According to DFT (r2SCAN), the magnesium lead tin selenide Mg2Pb2SnSe5 in I4/mmm (at 8 GPa) has a volume per atom of 23.0 Å3/atom.
According to DFT-PBEsol, V3Ni in Pm-3n has an electronic density of states near the Fermi level (within about 0.2 eV) of 1.505 states/eV per atom.
At the PBEsol+U level, the copper bismuth oxide CuBi3O6 in P2/m (remark: doubtful) shows an average electron effective mass of 1.20 m₀.
At the DFT (r2SCAN) level, Ta2Si in I4/mcm (-0.8% uniaxial strain along [100]) shows an electronic density of states near the Fermi level (within about 0.2 eV) of 0.499 states/eV per atom, a strain energy of 0.835 meV per atom and a longitudinal stress in uniaxial tension (+) or compression (−) of -1.988 GPa.
According to DFT (r2SCAN), In5P3Sb2 in Imm2 (+4.5% biaxial strain in the (001) plane) has a volume per atom of 30.2 Å3/atom.
According to r2SCAN+D3(BJ), BiAs7S12 in Pm (+0.8% biaxial strain in the (010) plane) has a longest As bond length in the first coordination shell of 2.671 Å and a strain perpendicular to the (010) plane of -0.253 %.
At the DFT-PBEsol level, ordered Cs0.5K2.5P in P3m1 (on the lattice of RbK5P2) shows a c33 of 37.91 GPa, a c44 of 5.24 GPa, a Poisson's ratio (Hill) of 0.329, a polycrystalline P-wave velocity of 3.292 km s⁻¹, a shear sound speed (polycrystalline) of 1.663 km s⁻¹ and a θD from elastic constants of 170.2 K.
According to vdW-DF-cx, Lu6In2N in Fm-3m has an electronic density of states near the Fermi level (within about 0.2 eV) of 0.839 states/eV per atom.